Simulation summary

MACE-MPA-0 (machine-learned potential) gives tetragonal Ni$_{4}$Cu$_{3}$W (I4/mmm) (remark: without LO-TO splitting) a highest phonon wavenumber at q = 0 (without LO–TO splitting) of 249 cm⁻¹.
MACE-MPA-0 (machine-learned potential) gives YMnGe2 (Cmcm) (remark: not the ground state; without LO-TO splitting) a highest phonon wavenumber at q = 0 (without LO–TO splitting) of 259 cm⁻¹.